Simulation summary

Task: estimate the MACE-MPA-0 (machine-learned potential) result for ordered In0.5Ga0.5P0.5As0.5 in Cm, No. 8 (+3% uniaxial strain along [001]).
Answer: elastic strain energy 5.372 meV/atom and applied uniaxial stress (σ > 0 for tension) 2.281 GPa

Task: estimate the SevenNet-l3i5 (machine-learned potential) result for GaPtTi4 in I422, No. 97 (+0.8% biaxial strain in the (110) plane).
Answer: elastic strain energy -0.216 meV/atom and average in-plane stress (σxx + σyy)/2 (tensile > 0) -0.230 GPa

Task: estimate the PET-OMat-S (machine-learned potential) result for CoGa5U in P4/mmm, No. 123 (+2% uniaxial strain along [001]).
Answer: elastic strain energy 2.885 meV/atom and applied uniaxial stress (σ > 0 for tension) 2.548 GPa

Q: What does PET-MAD-S 1.6 (machine-learned potential) give for Ag2Al6MoNi in Amm2, No. 38 (-1% uniaxial strain along [100])?
A: The elastic strain energy is 0.798 meV/atom and the applied uniaxial stress (σ > 0 for tension) is -1.753 GPa.

Q: What does SevenNet-0+D3(BJ) (machine-learned potential) give for stibnite S3Sb2 (+0.75% shear strain between [001] and [010])?
A: The elastic strain energy is 0.107 meV/atom and the tangential stress is 0.199 GPa.

Task: estimate the PET-MAD-S 1.6 (machine-learned potential) result for ordered Hf0.25Ti0.75Se2 in C2/m, No. 12 (+1.5% biaxial strain in the (001) plane, other dimensions held).
Answer: elastic strain energy 3.419 meV/atom and average in-plane stress (σxx + σyy)/2 (tensile > 0) 1.617 GPa

Q: What does mBEEF give for AsNb in I4_1md, No. 109 (+0.75% shear strain between [100] and [001])?
A: The elastic strain energy is 0.117 meV/atom and the tangential stress is 0.446 GPa.

Q: What does PET-OMat-S (machine-learned potential) give for BInP2 in P3m1, No. 156 (+0.75% biaxial strain in the (0001) plane)?
A: The elastic strain energy is 0.686 meV/atom and the average in-plane stress (σxx + σyy)/2 (tensile > 0) is 0.861 GPa.

Task: estimate the PET-OMat-S (machine-learned potential) result for Li10SiP2Se12 in P42mc (+1% uniaxial strain along [100], other dimensions held).
Answer: elastic strain energy 0.247 meV/atom and applied uniaxial stress (σ > 0 for tension) 0.346 GPa

Task: estimate the PET-MAD-S 1.6 (machine-learned potential) result for Ag2Cu4In3PdSn2 in Pm, No. 6 (+3% uniaxial strain along [001], other dimensions held).
Answer: elastic strain energy 5.326 meV/atom and applied uniaxial stress (σ > 0 for tension) 2.868 GPa

Task: estimate the DFT (r2SCAN) result for Ta4Os2NiPdSn4 in I-4 (+3% biaxial strain in the (001) plane).
Answer: elastic strain energy 28.89 meV/atom and average in-plane stress (σxx + σyy)/2 (tensile > 0) 7.705 GPa

Task: estimate the DFT-PBEsol result for chalcopyrite P2SnZn (+2% biaxial strain in the (110) plane).
Answer: elastic strain energy 8.025 meV/atom and average in-plane stress (σxx + σyy)/2 (tensile > 0) 2.920 GPa

Q: What does DFT-PBEsol give for AgF6Na2Tl in R3, No. 146 (-1% biaxial strain in the (11-20) plane)?
A: The elastic strain energy is 0.580 meV/atom and the average in-plane stress (σxx + σyy)/2 (tensile > 0) is -0.476 GPa.

Task: estimate the GFN1-xTB (tight binding) result for ordered InP0.5As0.5 in Pm, No. 6 (+2.4% biaxial strain in the (001) plane).
Answer: elastic strain energy 9.215 meV/atom and average in-plane stress (σxx + σyy)/2 (tensile > 0) 2.269 GPa

Q: What does PET-OMat-S (machine-learned potential) give for HfNi2Si2 in I4/mmm, No. 139 (+1.5% uniaxial strain along [100])?
A: The elastic strain energy is 1.237 meV/atom and the applied uniaxial stress (σ > 0 for tension) is 1.925 GPa.

Task: estimate the DFT (r2SCAN) result for AgCu3Te4Ti in I222, No. 23 (-1.6% biaxial strain in the (001) plane).
Answer: elastic strain energy 3.140 meV/atom and average in-plane stress (σxx + σyy)/2 (tensile > 0) -1.196 GPa

Q: What does PET-OMAD-S (machine-learned potential) give for CNTiZr in R3m, No. 160 (-1.6% uniaxial strain along [1-100])?
A: The elastic strain energy is 3.290 meV/atom and the applied uniaxial stress (σ > 0 for tension) is -6.053 GPa.

Q: What does MACE-MPA-0 (machine-learned potential) give for CdHgSSe in P3m1 (-1.6% biaxial strain in the (0001) plane)?
A: The elastic strain energy is 3.405 meV/atom and the average in-plane stress (σxx + σyy)/2 (tensile > 0) is -1.207 GPa.

Q: What does PET-OMAD-S (machine-learned potential) give for O2Si in P2_1/c, No. 14 (-1.5% biaxial strain in the (100) plane) (remark: doubtful)?
A: The elastic strain energy is 0.717 meV/atom and the average in-plane stress (σxx + σyy)/2 (tensile > 0) is -0.546 GPa.

Task: estimate the EAM (force field) result for CoCu3Ni in Imm2, No. 44 (+1.8% shear strain between [001] and [010]).
Answer: elastic strain energy 1.115 meV/atom and tangential stress 1.727 GPa

Q: What does SevenNet-0 (machine-learned potential) give for Cd5HgS3Se2Te in Cm, No. 8 (-0.8% biaxial strain in the (001) plane)?
A: The elastic strain energy is 0.601 meV/atom and the average in-plane stress (σxx + σyy)/2 (tensile > 0) is -0.415 GPa.

Task: estimate the DFT-PBEsol result for Cu7Nb in Fm-3m, No. 225 (+0.8% biaxial strain in the (001) plane) (remark: doubtful).
Answer: elastic strain energy 0.681 meV/atom and spin polarization around the Fermi energy 25.42 %

Q: What does rVV10 give for S4ScTa in P2/m, No. 10 (+2.4% biaxial strain in the (100) plane, other dimensions held)?
A: The elastic strain energy is 11.71 meV/atom and the average in-plane stress (σxx + σyy)/2 (tensile > 0) is 3.482 GPa.

Task: estimate the PET-OMat-S (machine-learned potential) result for A15 PtV3 (+1% biaxial strain in the (001) plane).
Answer: elastic strain energy 3.548 meV/atom and average in-plane stress (σxx + σyy)/2 (tensile > 0) 4.032 GPa